First-principles data

crystal & symmetry & functional & result \\
\hline
NaCd$_{2}$InSe$_{2}$S$_{2}$ & Fmm2 & PET-MAD-S 1.6 (machine-learned potential) & shear modulus (Hill average) 12.01 GPa; Young's modulus (Hill average) 32.95 GPa; highest zone-centre vibration of the computed cell 302.4 cm⁻¹; energy of mixing from NaCd2InS4 and NaCd2InSe4 in the I-42m structure 2.026 meV/atom; Poisson's ratio (Hill average) 0.371; longitudinal speed of sound in a polycrystal 3.656 km/s \\
Sc2TiSiC & P4/mmm & MACE-MPA-0 (machine-learned potential) & shear modulus (Hill average) 76.77 GPa; Young's modulus (Hill average) 188.0 GPa; elastic constant C11 208.2 GPa; elastic constant C12 47.65 GPa; elastic constant C13 60.75 GPa; elastic constant C33 281.8 GPa \\
Mg$_{2}$Zn$_{3}$O$_{5}$ & I$\bar{4}$m2 & PET-OMat-S+D3(BJ) (machine-learned potential) & shear modulus (Hill average) 43.07 GPa; Young's modulus (Hill average) 116.3 GPa; elastic constant C11 206.0 GPa; elastic constant C12 69.15 GPa; elastic constant C13 114.6 GPa; elastic constant C33 156.0 GPa \\
aluminum antimonate & I$\bar{4}$ & r2SCAN meta-GGA & shear modulus (Hill average) 12.16 GPa; Young's modulus (Hill average) 29.62 GPa; elastic constant C11 44.02 GPa; elastic constant C12 -9.01 GPa; elastic constant C13 13.82 GPa \\
InGaAlAs$_{3}$ & Cm & PET-OMAD-S+D3(BJ) (machine-learned potential) & shear modulus (Hill average) 30.73 GPa; Young's modulus (Hill average) 79.82 GPa; Poisson's ratio (Hill average) 0.299; Vickers hardness (empirical estimate) 4.640 GPa; longitudinal speed of sound in a polycrystal 4.588 km/s; transverse speed of sound in a polycrystal 2.458 km/s \\
Lu$_{2}$Cl$_{3}$I$_{3}$ & P$\bar{6}$ & r2SCAN meta-GGA & shear modulus (Hill average) 6.96 GPa; Young's modulus (Hill average) 17.03 GPa; elastic constant C11 7.09 GPa; elastic constant C12 2.52 GPa; elastic constant C13 7.61 GPa \\
HgSnSe & P3m1 & DFT (PBEsol) & shear modulus (Hill average) 12.58 GPa; Young's modulus (Hill average) 32.93 GPa; elastic constant C11 47.45 GPa; elastic constant C12 9.28 GPa; elastic constant C13 26.84 GPa; elastic constant C33 41.83 GPa \\
CdHg2MgSSe3 & Pm & DFT (PBEsol) & shear modulus (Hill average) 14.49 GPa; Young's modulus (Hill average) 39.74 GPa; highest zone-centre vibration of the computed cell 323.3 cm⁻¹; energy of mixing from Cd3MgSSe3 and Hg3MgSSe3 in the Pm structure 5.013 meV/atom; Poisson's ratio (Hill average) 0.371; longitudinal speed of sound in a polycrystal 3.381 km/s \\